Crystal & Symmetry & Functional & Result \\
\hline
CeNiGe$_{3}$ & I4mm & LDA & rigidity modulus 44 GPa; elastic modulus (E) 116 GPa \\
ordered Ta$_{0.5}$Nb$_{0.5}$Ni$_{3}$ & P$\bar{6}$m2 & r2SCAN & enthalpy of formation -0.29 eV per atom \\
AcAl$_{2}$(101) & I4$_{1}$/amd & r2SCAN & surface energy per unit area 1.09 J m-2 \\
Mg3ZnSe4 & I-42m & r2SCAN+rVV10 & net magnetization 0.00 μ_B/atom \\
TiWO$_{5}$ & Cmcm & r2SCAN+U & theoretical band gap E$_{g}$ 2.94 eV \\
ThCoGe2 & Cmcm & r2SCAN & crystallographic density D$_{x}$ 9.64 g/cm³; energy relative to competing phases 43 meV/atom; cohesive energy (E$_{coh}$) 5.20 eV per atom; DOS at E$_{F}$ 0.28 per eV per atom \\
BaWS$_{4}$ & I4$_{1}$/a & HSE06+D3 & net magnetization 0.00 μ_B/atom \\
HP-Bi2O3 & P31c & r2SCAN & net magnetization 0.00 μ_B/atom \\
Ti$_{2}$CN(100) & I4$_{1}$/amd & r2SCAN & surface energy per unit area 1.61 J m-2 \\
Pt$_{4}$InSn$_{3}$ & P6$_{3}$/mmc & r2SCAN & net magnetization 0.00 μ_B/atom \\
Ge$_{2}$NbF$_{9}$(10$\bar{1}$0) & P$\bar{3}$c1 & r2SCAN+rVV10 & surface energy per unit area 0.10 J m-2 \\
Ag$_{16}$Be$_{8}$Ge$_{7}$RuO$_{32}$ & I$\bar{4}$ & HSE06 & theoretical band gap E$_{g}$ 0.88 eV \\